[r2SCAN] a-InGaZnO (In:Ga:Zn = 3:1:2), Zn atom (bonded to 4 O; 3.98 Å from the defect) at interstitial H (charge -1; as H on metal; nearest metals In at 1.7 Å, Zn at 2.4 Å, Zn at 2.4 Å, Zn at 2.5 Å and In at 2.8 Å) (remark: such values missed their lab check; a learned potential made the glass; usually not the lowest form at this charge): quadrupole coupling C_Q of ⁶⁷Zn = -24.1 MHz, field-gradient asymmetry η = 0.38
[r2SCAN] GaAs (F-43m) with Be replacing 3.7% of the Ga atoms (8.1×10²⁰ cm⁻³), periodic array of neutral dopants, at the undoped r2SCAN lattice, site symmetry -43m (remark: not checked against measurements): mean nearest-neighbor distance of Be = 2.305 Å, displacement of Be from the lattice site = 0.00 Å, mean nearest-neighbor distance of the replaced atom in the undoped host = 2.454 Å